formula; symmetry; system; theory; remark; result
trigonal InYAl2N4; No. 156; (0001) biaxial strain ε_∥ = +3%, ordered-cell indexing; DFT (PBEsol); -; "a-axis lattice constant 3.472 Å; length of lattice vector c 10.60 Å"
rhombohedral RuNi2Cu2; No. 166; (10-11) surface plane, 4.4 Å thin film; r2SCAN+SOC; -; calculated E_gap 0.00 eV
WC-type MoN; P-6m2; Br substituting for N, 12.5% Br; hybrid DFT (HSE06); -; density of states within about 0.4 eV of the Fermi energy 0.283 states/eV per atom
beta-CaB2H8; No. 84; Ge_B center, on 1 of 8 sublattice sites; DFT (r2SCAN); -; "total spin magnetic moment of the cell 1 μ_B; largest local magnetic moment (spin contribution) 0.117 μ_B"
D023 MgAg3; No. 139; -; DFT (r2SCAN); -; density of states within about 0.2 eV of the Fermi energy 0.235 states/eV per atom
cubic CaPd7; No. 225; neutral V_Pd center (next to 2 Ca and 10 Pd), supercell size: 32 atoms; optB88-vdW; -; density of states within about 0.4 eV of the Fermi energy 1.138 states/eV per atom
monoclinic Ti4Mo2Si5; No. 15; Sb_Si center (next to 4 Mo, 3 Si and 3 Ti), on 1 of 20 sublattice sites; DFT (r2SCAN); -; substitutional energy 1.87 eV
trigonal GaAl5As4Sb2; No. 156; neutral V_Sb center (site 1 of 2), supercell size: 48 atoms; DFT (LDA); -; calculated energy separation between the highest filled and lowest empty states 0.000 eV
TiCu2Al; P63/mmc; -; PBEsol+DMFT; -; "max. long-lived d moment (PM state) 0.173 μ_B; largest instantaneous d-shell magnetic moment 1.671 μ_B"
triclinic InAl9Sb10; No. 1; neutral V_Al center (site 9 of 9), 40-atom supercell, elemental reference states; AM05; doubtful: it includes the strain energy of another functional's geometry; ΔE_f 2.19 eV
tetragonal Hf2Ge; No. 140; Bi_Hf center, on 1 of 16 sublattice sites; DFT (LDA); -; density of states within about 0.4 eV of the Fermi energy 0.470 states/eV per atom
ScPd4Au5; P-1; (001) surface, 18.2 Å film; hybrid DFT (HSE06); doubtful: it includes the strain energy of another functional's geometry; γ_surf 1.20 J m-2
monoclinic CuIn3; No. 11; (110) surface plane, 7.1 Å thin film; r2SCAN+D4; doubtful; density of states within about 0.2 eV of the Fermi energy 0.370 states/eV per atom
tetragonal Hf5Ru4Co; No. 123; (110) surface plane, 9.1 Å thin film; hybrid DFT (HSE06); doubtful: it includes the strain energy of another functional's geometry; γ_surf 2.43 J m-2
monoclinic MgY2HfO6; No. 14; -; HISS; -; "calculated largest energy gap near the Fermi level 7.304 eV; calculated energy separation between the highest filled and lowest empty states 7.304 eV"
tetragonal YRh2As2; No. 129; (100) surface plane, 4.2 Å thin film; DFT (PBEsol); -; calculated E_gap 0.00 eV
rhombohedral Mg3Ni2In2; No. 166; (10-11) surface plane, 11.5 Å thin film; DFT (PBEsol); doubtful: the cells may differ in a second way, such as a distortion that only some of them made, so their differences needn't come from the stated change; electron work function 3.52 eV
tetragonal FeSi2; -; As_Si center, on 1 of 16 sublattice sites; hybrid DFT (HSE06); doubtful; total spin magnetic moment of the cell 3.215 μ_B
Sr5MgIn4; P4/mmm; (110) surface, 8.6 Å film; hybrid DFT (HSE06); -; density of states within about 0.2 eV of the Fermi energy 0.681 states/eV per atom
hexagonal Sc3RuGa2Zn3; No. 189; -; DFT (PBEsol); -; compression modulus 99 GPa
CaMg2Al2N4; Cm; neutral Al vacancy (site 2 of 2), 27-atom cell; DD-RSH-CAM; -; "calculated energy separation between the highest filled and lowest empty states 1.755 eV; total spin magnetic moment of the cell 3 μ_B; largest local magnetic moment (spin contribution) 0.666 μ_B"
Mn3Co5Ni2; P4/mmm; (110) surface, 6.9 Å film; DFT (r2SCAN); not the ground state; net spin moment 2.21 μB/atom
monoclinic GaAl4B3N8; No. 8; neutral N_i center, 48-atom supercell, elemental reference states; PET-OMat-S (machine-learned potential); doubtful: the cell isn't fully relaxed; ΔE_f 1.85 eV
Sc2InGa4AlAs8; Pm; -; DFT (r2SCAN); -; CBM effective mass 0.09 m0